{"compound": "RuSeTe", "space_group": "P2_13", "method": "r²SCAN+rVV10", "density [g/cm³]": 8.61, "energy above competing phases [meV/atom]": 12, "cohesive energy [eV/atom]": 4.44}
{"compound": "HIn2Nb3S6", "space_group": "P-3c1", "method": "r²SCAN+rVV10", "density [g/cm³]": 4.77, "energy above competing phases [meV/atom]": 29, "cohesive energy [eV/atom]": 4.88, "states at Fermi level [per eV per atom]": 0.08}
{"compound": "HSr5Tl3", "space_group": "I4/mcm", "method": "r2SCAN", "density [g/cm³]": 5.73, "cohesive energy [eV/atom]": 2.41}
{"compound": "Ba4O3", "space_group": "R-3m", "method": "rev-vdW-DF2", "volume [Å³/atom]": 25.7}
{"compound": "Pd11Ag24Sb", "space_group": "Cm", "method": "r2SCAN", "net moment [μB/atom]": 0.00}
{"compound": "C2Mo3", "space_group": "Cmcm", "system": "(001) surface", "method": "r2SCAN", "remark": "perhaps lowered by a distortion", "surface energy [J/m2]": 2.35}
{"compound": "Mo22S47W3", "space_group": "P31m", "method": "r²SCAN+rVV10", "volume [Å³/atom]": 17.9}
{"compound": "AuMnS2", "space_group": "P-6m2", "method": "r2SCAN", "shear modulus [GPa]": 28, "Young's modulus [GPa]": 73}